Calculated properties

Calculations on Pd on the Au site (Pd_Au) in V5Au (#65) (1 in every 4 substituted) with GGA-PBEsol yield a substitution energy E_sub of -0.34 eV. Calculations on Na on the Ca site (Na_Ca) (9-fold site) in Ca2MgAsSb (#36) (1 in every 12 substituted) with MS-PBEl (remark: doubtful: it includes the strain energy of another functional's geometry) yield a substitution energy E_sub of 1.77 eV. With GGA-PBEsol, we obtain for Pd substituting for Rh (5-fold site) in La2MnRh3Sb4 (C222) (1 in 9) a substitution energy E_sub of 0.02 eV. With r²SCAN, we obtain for Zn on the In site (Zn_In) (4-fold site) in In2Ga2N3As (#160) (1 in every 8 substituted) (remark: doubtful) a substitution energy E_sub of 0.00 eV. Calculations on Sn substituting for Al in Ga3AlP3Sb (Amm2) (1 in 4) with SevenNet-l3i5 (machine-learned potential) yield a substitution energy E_sub of 1.01 eV. Calculations on Ge on the Si site (Ge_Si) (7-fold site) in Pd2AuSi4 (#166) (1 in every 28 substituted) with GGA-PBEsol yield a substitution energy E_sub of 0.28 eV. Calculations on As substituting for Si in FeSi (Pm-3m) (1 in 16) with r2SCAN+SOC yield a substitution energy E_sub of 2.53 eV. With GGA-PBEsol, we obtain for Li on the Ag site (Li_Ag) (next to 9 Ag and 1 Sc) in ScAg5 (#123) (1 in every 20 substituted) a substitution energy E_sub of -0.40 eV.